Calculated properties

Mn5Si3-type Zr5Si3 (P63/mcm), Au substituting for Zr (8-fold site), 1 in 20 | DFT (r2SCAN) | substitution energy E_sub: 1.90 eV
Sr2Zn7Al (C222), Ba substituting for Sr, 1 in 6 | DFT (PBEsol) | substitution energy E_sub: 0.24 eV
SrRuGe3 (P63/mmc), neutral Sr vacancy, 30-atom cell, from the pure elements | optB88-vdW (remark: doubtful: it includes the strain energy of another functional's geometry) | energy of formation: 2.34 eV
intermetallic BaNi2Cu3 (Cmcm), Mn substituting for Ni (Mn_{Ni}), site fraction 1/8 | vdW-DF-cx | DOS within ~0.4 eV of EF: 0.707 states/eV per atom | degree of spin polarisation around EF: -9.09 % | total spin moment per cell: 4.582 μ_B | largest local magnetic moment (spin contribution): 3.515 μ_B
perovskite YTiO3, Ge substituting for O (Ge_{O}) (4-fold site), site fraction 1/24 | hybrid DFT (HSE06) | calculated HOMO-LUMO energy gap ΔEHL: 0.779 eV | total spin moment per cell: 6 μ_B | largest local magnetic moment (spin contribution): 0.837 μ_B
intermetallic Mn3Ni (I4/mmm) | DFT (PBEsol) (remark: doubtful) | lattice parameter along the a axis: 3.500 angstrom | lattice parameter c: 6.883 angstrom | volumetric mass density: 8.805 g/cm^3 | average nearest-neighbor distance: 2.454 angstrom | min. internuclear distance: 2.454 angstrom
ordered SnGeSe1.75S1.25 (P1) | HSE12s (remark: doubtful: the cells may differ in a second way, such as a distortion that only some of them made, so their differences needn't come from the stated change) | calculated band-gap energy: 1.87 eV
VB2F8 (C2/m), neutral interstitial F (F_{i}), 33-atom host supercell | r2SCAN+rVV10 | calculated largest eigenvalue gap in the neighborhood of the Fermi level: 2.779 eV | calculated HOMO-LUMO energy gap ΔEHL: 0.216 eV
intermetallic SrZn2 (P63/mmc), (10-10) face, 10.0 Å thick film | SOGGA | E_vac − EF: 2.42 eV
In4SbSe3 (I4/mmm) | DFT (PBEsol) | E_form: -0.36 eV/atom
A15 Ta3Au (Pm-3n), Mo substituting for Ta (Mo_{Ta}), site fraction 1/24 | DFT (r2SCAN) | DOS within ~0.4 eV of EF: 1.044 states/eV per atom
scandium indium nitride (Sc4In3N7) (Imm2), neutral interstitial H atom (H_{i}), 28 atoms per supercell, pure elements as reference | DFT (PBEsol) | energy of formation: 1.25 eV
AgNiO2, (100) film, about 10 Å thick (on the ordered crystal's own axes), with S for the outermost O | DFT (PBEsol) | calculated band-gap energy: 0.00 eV
LaPd4In2 (I4/mmm) | DFT (PBEsol) | E_form: -0.69 eV/atom
ordered Ta0.25Nb0.75Ir2 (P1) | OFR2 | calculated band-gap energy: 0.00 eV
Ta2W2MoSi10 (Fmm2), neutral Si vacancy (next to 3 Mo, 5 Si, 1 Ta and 1 W), 45-atom cell, from the pure elements | DFT (PBEsol) | energy of formation: 3.05 eV